Calculated properties

At the HSE06 on r2SCAN geometries level, heavily O-doped 4H-SiC (P6_3mc) with 2.78% substitution on the C sublattice (1.3×10²¹ cm⁻³) (dopants: neutral and periodic, site: quasi-cubic, neighbors: 4 Si, lattice: undoped r2SCAN, site symmetry: m, SOC: off) (remark: not checked against measurements) shows a calculated band gap Eg of the undoped host of 3.137 eV.
According to HSE06-D3(BJ)//r2SCAN+rVV10, the reaction O-H* + B(NMe2)3 → O-B(NMe2)2* + HNMe2 (first ligand exchange) on hydroxylated α-cristobalite SiO2(101) (single silanols, 4.9 OH/nm²) (cell area 1.63 nm²) has a lowest unoccupied orbital energy of the slab on the vacuum scale after the step, once any gaseous product has left of -1.09 eV.
According to r2SCAN meta-GGA, a Cl interstitial (Cl_{i}) in IrSi in #62 (preferred site, Cl with 1 Si and 3 Ir as neighbors, host Si displaced from regular lattice positions) (remark: rough, from a coarse k-mesh) has a defect relaxation volume of 22.5 Å3.
At the rev-vdW-DF2//r2SCAN+rVV10 level, the etch reaction LaCl3(s) + H2O(g) → LaCl2(OH)(g) + HCl(g) of bulk solid LaCl3 in P63/m (remark: only r2SCAN+rVV10 has a lab check's verdict) shows an overall reaction energy per atom removed of 3.64 eV.
At the HSE06 hybrid DFT level, the Al–F complex (Al_{Hf}–F_{O}) in HfZrO4 in #7 (polar orthorhombic phase, Hf and Zr in alternate (001) planes, charge -1, spin 1/2, on the O site with 2 Hf and 1 Zr at a mean 2.11 Å, about C1 symmetry, nucleus: Hf with 7 O at 2.06 to 2.33 Å, 3.26 Å from the atom with the most spin) shows a site spin magnetisation (Voronoi-cell integration) of 0.075 electrons, an integrated p spin density inside the atomic PAW sphere of 0.001 electrons and a d-projected spin magnetization within the atom's PAW sphere of 0.063 electrons.
At the ωB97M-V/SMD//B3LYP-D4 level, the first transition state in the aqueous cleavage of the Si-N bond of Si(SiH3)2(NH2)-NHSiH3 (a cluster model of silicon-rich nitride) by water (3 further explicit waters, in pure water, associative path; at this point: Si-O forms and H transfer) shows a Si–N(leaving group) Wiberg bond index of 0.84, an IAO atomic charge at the Si centre of 0.86 e, an intrinsic atomic orbital (IAO) charge of the departing nitrogen of -1.17 e and a Wiberg bond order of the Si–O bond being formed of 0.07.
At the HSE06 hybrid DFT level, Ga on As's site next to a vacancy of As in zinc-blende GaAs in F-43m (in its lowest form at each charge) (remark: a charge isn't stable at this strain) shows a CTL (+1/0) referenced to the valence band edge, cell volume changed hydrostatically by +1.5% of 0.724 eV and a charge transition level ε(+1/0) relative to the VBM at +2% biaxial strain in the (001) plane, most favorable defect orientation of 0.686 eV.
According to DD-PBE0 on HSE06 geometries, Ga on Zr's site next to Nb on Zr's site in monoclinic ZrO2 in P21/c (charge +1, spin 1/2, about C1 symmetry, nucleus: Nb with 7 O at 1.93 to 2.31 Å, part of the defect, 4.1 Å from the atom with the most spin) (remark: transition-metal guests' couplings missed their lab check; a lower, rearranged state exists) has an isotropic part of the ⁹³Nb hyperfine tensor of 0.74 MHz and an anisotropic hyperfine constant b of ⁹³Nb (A∥ = a + 2b) of 0.34 MHz.
According to HSE06 hybrid DFT, Sc on Si's site next to a vacancy of C in 4H-SiC in P63mc (4H polytype, charge -2, spin 1/2, on the hexagonal site of C and the quasi-cubic site of Si, about Cs symmetry, nucleus: C with 4 Si at 1.85 to 1.90 Å, 3.58 Å from the atom with the most spin, mean of 2 alike) has a ¹³C Fermi contact term a of 9.03 MHz, a dipolar part of the ¹³C hyperfine interaction, (A∥ − A_iso)/2 of 1.88 MHz, a site spin magnetisation (Voronoi-cell integration) of 0.017 electrons, a local s-channel spin population (PAW-sphere projection) of 0.002 electrons and an integrated p spin density inside the atomic PAW sphere of 0.007 electrons.
At the r2SCAN meta-GGA level, a Ga atom (bonded to 4 O; 2.75 Å from the defect) at interstitial H (charge +1; as a hydroxyl; nearest metals Zn at 2.3 Å, Ga at 2.4 Å, Zn at 2.5 Å, Ga at 2.7 Å and Ga at 3.2 Å) in a-GaZnO (Ga:Zn = 2:1) (remark: not checked against measurements; a learned potential made the glass; includes a lasting rearrangement of the glass; without the cell's charged background, about 0.2 eV higher per unit of positive charge; with the core hole its sign may differ) shows an initial-state Ga 1s core-level binding energy shift relative to the Ga average in the defect-free film of -0.02 eV and an initial-state ΔBE(Ga 1s) vs. the same atom without the defect of 0.05 eV.
According to rev-vdW-DF2//r2SCAN+rVV10, the etch step (*Ge)GeF3 → *GeF + GeF2(g) (GeF2 leaving; once the site has reacted with 2 F2) on F-terminated Si0.5Ge0.5(100)-(2×1) surface with one F per dimer atom (1.22 nm² supercell) (remark: not checked against measurements; one random arrangement of the alloy; other bonds change too) has a ΔEr for forming the adsorbed products, before they desorb of 0.41 eV.
At the transition-state theory with Eckart tunneling on PW6B95-D3(BJ)//ωB97X-D3(BJ) level, the gas-phase addition MoO2Br2 + SiH3N(CH3)2 → MoO(N(CH3)2)(SiH3O)Br2 (remark: not checked against measurements; may be far slower at low pressure) shows a common logarithm of the high-pressure limiting rate coefficient in cm³ molecule⁻¹ s⁻¹ at 100 °C of -18.6, a common logarithm of the high-pressure limiting rate coefficient in cm³ molecule⁻¹ s⁻¹ at 200 °C of -18.1, a common logarithm of the high-pressure limiting rate coefficient in cm³ molecule⁻¹ s⁻¹ at 300 °C of -17.8 and a common logarithm of the high-pressure limiting rate coefficient in cm³ molecule⁻¹ s⁻¹ at 400 °C of -17.6.
According to RPBE on r2SCAN geometries, Zr interstitial in a-TiSi (largest interstitial voids as initial sites, relaxed, arithmetic mean over sites) (remark: not checked against measurements; a learned potential made the glass) has an E_sol (ref. bulk Zr) of -0.49 eV.
At the r2SCAN on HSE06 geometries level, the Hf–Sc complex (Hf_{Al}–Sc_{Al}) in 2H-AlN (charge -1, spin 1, about Cs symmetry, nucleus: Al with 4 N at 1.87 to 1.92 Å, 4.63 Å from the atom with the most spin) shows a site spin magnetisation (Voronoi-cell integration) of 0.010 electrons.
At the ωB97M-V/SMD//B3LYP-D4 level, the aqueous oxidation of the Si-Ge bond of Si(OH)3-GeH3 (a cluster model of SiGe) by H2O2 with NH3 (3 further explicit waters, etchant at 1 mol/L, its parts already together, multistep oxidation) (remark: this method missed its lab check) shows an electronic energy ΔE of the prereaction complex referenced to the free reactants of -50.0 kJ mol⁻¹, a TS1 electronic energy relative to the free reactants (Si-O bond forms) of -28.4 kJ mol⁻¹, an electronic energy of the intermediate adduct with respect to the isolated reactants of -46.2 kJ mol⁻¹, a relative electronic energy of TS2 (Ge-O forming, Si-Ge breaking, O-O breaking, H transfer) vs. separated reactants of -20.9 kJ mol⁻¹ and an E_elec(PC) rel. to isolated reactants of -522.7 kJ mol⁻¹.
According to r2SCAN ΔSCF, an O atom (of a hydroxyl; neighbours Zn at 1.94 Å (which has 4 O), Zn at 2.03 Å (4 O), Zn at 2.26 Å (4 O); H at 0.983 Å; 0.98 Å from the defect) at interstitial H (charge +1; as a hydroxyl; nearest metals Zn at 2.2 Å, Zn at 2.4 Å, Zn at 2.4 Å, Zn at 2.7 Å and In at 2.7 Å) in a-InZnO (In:Zn = 1:5) (remark: a learned potential made the glass; includes a lasting rearrangement of the glass; without the cell's charged background, about 0.2 eV higher per unit of positive charge) has an O 1s core-level shift (CLS) from the mean O binding energy in the pristine film of 1.53 eV.
At the r2SCAN meta-GGA level, cleavage through a sheet of interstitial H in the (100) plane of Cu in Fm-3m (3.92 H per nm² or 1 per 4 primitive cells of the plane, neutral cell, cut between atomic planes 1.79 Å apart) shows an unrelaxed separation energy at an opening displacement of 0.25 Å of 0.238 J/m^2, an unrelaxed separation energy at an opening displacement of 0.45 Å of 0.621 J/m^2, an unrelaxed separation energy at an opening displacement of 0.55 Å of 0.833 J/m^2, an unrelaxed separation energy at an opening displacement of 0.65 Å of 1.045 J/m^2, an unrelaxed separation energy at an opening displacement of 0.9 Å of 1.540 J/m^2 and an unrelaxed separation energy at an opening displacement of 1.4 Å of 2.280 J/m^2.
According to rev-vdW-DF2 with HSE06 band edges, an Au interstitial (Au_{i}) in In4AsP3 in #215 (ordered alloy, elemental reference states for all atomic chemical potentials) (remark: a lower state may be missing; not checked against measurements) has a defect formation enthalpy with the Fermi energy at midgap of 1.67 eV and a thermodynamically stable charge state at EF = E_VBM + Eg/2 of 1 e.
According to CCSD(T)//ωB97X-D3(BJ), the gas-phase dissociative ionization e⁻ + LaCl2(NHtBu) → LaCl(NHtBu)⁺ + Cl + 2 e⁻ (remark: not checked against measurements) has a thermochemical threshold Eth(0 K) of 10.38 eV.
According to G0W0@ωB97X-D3(BJ)//ωB97X-D3(BJ), gaseous SePhCl (name: chloro(phenyl)selenium) has a vertical ionization energy from occupied level 1 (counted from the HOMO, degenerate levels as one) of 8.8 eV, a vertical ionization energy from occupied level 2 (counted from the HOMO, degenerate levels as one) of 9.7 eV, a vertical ionization energy from occupied level 3 (counted from the HOMO, degenerate levels as one) of 10.9 eV, a vertical ionization energy from occupied level 4 (counted from the HOMO, degenerate levels as one) of 12.1 eV, a vertical ionization energy from occupied level 5 (counted from the HOMO, degenerate levels as one) of 12.5 eV and a vertical ionization energy from occupied level 6 (counted from the HOMO, degenerate levels as one) of 12.8 eV.
According to HSE06-D3(BJ)//r2SCAN+rVV10, the reaction Al(CF3COO)2* + F* + CF3COOH(g) → Al(CF3COO)3* + HF(g) at a top Al atom (originally bonded to 5 F) on 5-fold site of α-AlF3(01-12) (1.92 nm² supercell) (remark: not checked against measurements; a state may be metastable) has an energy of reaction for ligand uptake of 0.93 eV.
At the harmonic transition-state theory on r2SCAN+rVV10//rev-vdW-DF2 level, surface dissociation of adsorbed I2 to 2 adsorbed I atoms on the aluminum-terminated (10-11) facet of Ni2Al3 (remark: the same calculation in rev-vdW-DF2 missed its lab check on barriers; no saddle, as the path falls straight to the products; a reactant or product has no intact minimum) shows a log₁₀(k_−1/s⁻¹), reverse step, per site with θ = 1 for each reacting adsorbate, T = 300 °C of -14.0.
According to HSE06 hybrid DFT, a substitutional Mn impurity at the La site (Mn_{La}) in hexagonal La2O3 (charge -1, spin 5/2, about C3v symmetry, nucleus: O with 5 La at 2.43 to 2.81 Å, 3.4 Å from the atom with the most spin, mean of 3 alike) has an integrated p spin density inside the atomic PAW sphere of 0.007 electrons.
At the r2SCAN+rVV10 level, the band of the Si-I stretch of I bonded to Si (mixed with the skeletal bend at SiH2 bonded to I and N; one mode per cell) at the reacting site after the step N-H* + SiH2I2 → N-SiH2I* + HI on NH2/NH-terminated β-Si3N4(0001) (6.0 NH2 nm⁻², 6.0 NH nm⁻²) (1.5 nm² surface cell) (remark: the product may have lower forms; less sure, as it couples to atoms that were held) shows a portion of the band attributable to the stated motion of 71 %.